Computed values

We ran DFT (LDA) on LaY (R3m) (-1.5% biaxial strain in the (0001) plane) and found that its density of states within about 0.2 eV of the Fermi energy is 1.343 states/eV per atom, its total energy per atom referenced to zero strain is 3.787 meV atom⁻¹ and its average in-plane stress (σ_xx + σ_yy)/2 (tensile > 0) is -1.334 GPa. When BeSiCO (Amm2) is calculated with PBE+D3 (remark: doubtful: it includes the strain energy of another functional's geometry), the E − E(I212121 ordering) is 76.16 meV atom⁻¹. When monoclinic Ta3VN4O4 (Cm) (uniaxial [010] strain of +1.5%) is calculated with SevenNet-l3i5+D3(BJ) (machine-learned potential), the volume is 13.4 Å3/atom. When orthorhombic Ba2SrSn3O9 (Cmmm) is calculated with MACE-MPA-0 (machine-learned potential), the volume is 14.4 Å3/atom.